With PET-OMAD-S (machine-learned potential), we obtain for MoSnS4 [P2/m] (remark: doubtful: it includes the strain energy of another functional's geometry) a heat of formation of -0.5 eV per atom. With optB86b-vdW, we obtain for HfGe [Fm-3m] a heat of formation of -0.6 eV per atom. With PBE, we obtain for AlVC2 [R3m] a heat of formation of 0.1 eV per atom. Calculations on Eu3Ir4Sn4 [I-43m] with PBE+U yield a heat of formation of -0.5 eV per atom. Calculations on B1 germanium carbide with PBEsol yield a heat of formation of 1.1 eV per atom. Calculations on CoPdPAs [Pmm2] with PBEsol yield a heat of formation of -0.3 eV per atom. With MACE-MPA-0 (machine-learned potential), we obtain for Sn2GeSiSe8 [Cmm2] a heat of formation of -0.1 eV per atom. Calculations on BaNi2As2O8 [R-3] with PBE+U yield a heat of formation of -2.0 eV per atom. With LDA, we obtain for Sc2GaAl2P5 [Imm2] a heat of formation of -0.7 eV per atom. Calculations on Si6C5Ge [P3m1] with r2SCAN+rVV10 (remark: doubtful: it includes the strain energy of another functional's geometry) yield a heat of formation of -0.1 eV per atom. Calculations on ZnSn5O6 [P4mm] with AM05 (remark: doubtful: it includes the strain energy of another functional's geometry) yield a heat of formation of -1.2 eV per atom. With rSCAN, we obtain for ordered Ta0.5Nb0.5Bi [Cm] (remark: doubtful: it includes the strain energy of another functional's geometry) a heat of formation of 0.4 eV per atom. Calculations on Ba2ZrTaO6 [P4/mmm] with r²SCAN yield a heat of formation of -3.4 eV per atom. With PET-MAD-S 1.6 (machine-learned potential), we obtain for Na6ZnGa2 [C2/m] a heat of formation of 0.0 eV per atom. Calculations on YMnGa3 [P4/mmm] with PBE yield a heat of formation of -0.4 eV per atom. With PBE, we obtain for KScZr2O6 [P4/mmm] a heat of formation of -2.8 eV per atom. With r2SCAN+rVV10, we obtain for BiSb2Te3 [P3m1] (remark: doubtful: it includes the strain energy of another functional's geometry) a heat of formation of -0.2 eV per atom. In the lab, Nb2O5 (phase not stated) shows a formation enthalpy of -1910 kJ/mol, or -2.83 eV/atom (298 K). With PBE+D3(BJ), we obtain for R-niobium(V) oxide a heat of formation of -2.7 eV per atom. Calculations on PdNi6CuIn4 [Pmm2] with PET-OMat-S (machine-learned potential) yield a heat of formation of 0.0 eV per atom. With PBEsol, we obtain for Sc5Al2N7 [C2/m] a heat of formation of -1.8 eV per atom. Calculations on SnSiO3 [Cm] with PBEsol yield a heat of formation of -2.0 eV per atom. Calculations on ordered Ta0.5Nb0.5C [P-6m2] with PBEsol yield a heat of formation of -0.2 eV per atom. Calculations on sodium lanthanum titanate [P4/mmm] with MACE-MPA-0 (machine-learned potential) yield a heat of formation of -3.2 eV per atom. With PBEsol, we obtain for AuScSn2O6 [Pmm2] a heat of formation of -1.6 eV per atom.